Simulation summary

monoclinic Rb<sub>2</sub>Co<sub>3</sub>O<sub>4</sub> [No. 15]
functional: PBE+U
enthalpy of formation: -1.35 eV/atom

RuHfCa2O6 [P4/mmm]
functional: SevenNet-0 (machine-learned potential)
enthalpy of formation: -2.47 eV/atom

trigonal Na<sub>2</sub>CuClBr<sub>2</sub> [No. 156]
functional: PBE+D3(BJ)
enthalpy of formation: -1.27 eV/atom

tetragonal HgLu<sub>2</sub>O<sub>4</sub> [No. 139]
functional: revPBE+D3(BJ)
remark: doubtful: it includes the strain energy of another functional's geometry
enthalpy of formation: -1.69 eV/atom

orthorhombic ordered W<sub>0.25</sub>Mo<sub>0.75</sub>Te<sub>2</sub> [No. 25]
functional: r2SCAN+rVV10
remark: doubtful: it includes the strain energy of another functional's geometry
enthalpy of formation: -0.24 eV/atom

orthorhombic ordered GeS<sub>0.5</sub>Se<sub>0.5</sub> [No. 38]
functional: DFT-LDA
remark: doubtful: it includes the strain energy of another functional's geometry
enthalpy of formation: -0.25 eV/atom

orthorhombic CsGdMo<sub>2</sub>O<sub>8</sub> [No. 49]
functional: PBE+U
enthalpy of formation: -2.60 eV/atom

trigonal SbAlNAs [No. 156]
functional: GGA-PBE
enthalpy of formation: 0.03 eV/atom